Calculated properties

Formula; Space group; System; Theory; Result; lab value
KNa2Ag3SbP; R3m; -; HISS; "computed minimum direct band gap 1.456 eV; mh* (harmonic average over directions) 0.377 m_e"; -
InAl3Ga2N6; Cm; -3% biaxial strain parallel to (001); DFT-HSE06; computed minimum direct band gap 3.892 eV; -
Sc3AlN4; Cmmm; -0.5% biaxial strain parallel to (001); M05-2X; computed minimum direct band gap 4.131 eV; -
CdMg3SeTe3; R3m; at 2 GPa; SCAN+rVV10; computed minimum direct band gap 1.782 eV; -
Cu2SiO3; Cmc21; -; DFT-PBEsol; computed minimum direct band gap 1.357 eV; -
Al3PAs2; I-4m2; -2% biaxial strain parallel to (001); M05-2X; computed minimum direct band gap 4.840 eV; -
Ba2SiO4; Fddd; cell parameters taken from Sr2SiO4; DFT-HSE06; computed minimum direct band gap 6.094 eV; -
Cs2SnSe3; Cmcm; -; DFT-HSE06; computed minimum direct band gap 1.400 eV; -
Rb2I2BrCl; Cm; +3.38% [001]/[010] shear strain; DFT-HSE06; computed minimum direct band gap 3.013 eV; -
Mg3Zn2O5; I4/mmm; at p = 12 GPa; DFT-HSE06; computed minimum direct band gap 5.418 eV; -
ZrO2; P42/nmc; at 15 GPa; DFT-PBEsol; computed minimum direct band gap 4.102 eV; ZrO2 (tetragonal, P42/nmc): smallest direct gap 5.87 eV (film, nanostructure, 5 nm layers in Al2O3 nanolaminate, Al2O3 absorption subtracted, optical transmission and reflection)
RbKSb2F8; C2; -; DFT-HSE06; computed minimum direct band gap 5.782 eV; -
GaAl2BN4; I-4; -1% biaxial strain parallel to (001); DD-RSH-CAM; computed minimum direct band gap 5.077 eV; -
SrMgS2O8; R-3; +3% biaxial strain parallel to (0001), zero out-of-plane strain; HISS; "computed minimum direct band gap 9.013 eV; energy relative to the unstrained structure 9.856 meV/atom; half-trace of the in-plane stress tensor (compression negative) 4.122 GPa"; -
Ca2HgF6; Immm; +2.4% biaxial strain parallel to (001), zero out-of-plane strain; DD-RSH-CAM; computed minimum direct band gap 8.609 eV; -
InAl2P2As; P3m1; +3% biaxial strain parallel to (10-10); TASK; computed minimum direct band gap 1.869 eV; -
chalcopyrite ZnGeAs2; I-42d; uniaxially strained by -3% along [100], zero transverse strain; GW (G0W0@HSE06); computed minimum direct band gap 1.453 eV; unstrained ZnGeAs2 (I-42d): band gap 1.15 eV
Sr2AuN; R3m; -; M08-HX; computed minimum direct band gap 3.628 eV; -
MgSeO4; I-4; -; BLYP; computed minimum direct band gap 4.268 eV; -
HfGe3O8; P2/m; cell parameters taken from HfTi3O8; DD-PBE0; computed minimum direct band gap 3.110 eV; -
Ga4Al2P3As3; P-4m2; +3% uniaxial strain along [100]; TASK; computed minimum direct band gap 2.037 eV; -
Re2As3P5; P1; -; HISS; "computed minimum direct band gap 0.753 eV; mh* (harmonic average over directions) 0.386 m_e"; -
BaY2O4; Fd-3m; +2.25% biaxial strain in the (110) plane, other dimensions held; DFT-HSE06; computed minimum direct band gap 5.090 eV; -
wurtzite BeO; P63mc; -1% uniaxial strain along [1-100]; GW (G0W0@HSE06); computed minimum direct band gap 11.27 eV; unstrained BeO (P63mc): band gap 10.4 eV